Calculated properties

At the binary-encounter-Bethe (BEB) theory on G0W0 levels//ωB97X-D3(BJ) level, gaseous Ti(OMe)3(SMe) (name: (methanethiolato)trimethoxotitanium) (remark: not checked against measurements) shows a σ_ion (total, electron impact, 70 eV) of 25.9 Å², a σ_ion (total, electron impact, 100 eV) of 25.4 Å², a σ_ion (total, electron impact, 200 eV) of 20.4 Å², a σ_ion (total, electron impact, 500 eV) of 12.1 Å² and a σ_ion (total, electron impact, 1000 eV) of 7.40 Å².

At the binary-encounter-Bethe (BEB) theory on G0W0 levels//ωB97X-D3(BJ) level, gaseous Ta(allyl)Cl4 (name: (allyl)tetrachlorotantalum) (remark: not checked against measurements) shows a σ_ion (total, electron impact, 70 eV) of 26.3 Å², a σ_ion (total, electron impact, 100 eV) of 25.2 Å², a σ_ion (total, electron impact, 200 eV) of 19.5 Å², a σ_ion (total, electron impact, 500 eV) of 11.2 Å² and a σ_ion (total, electron impact, 1000 eV) of 6.74 Å².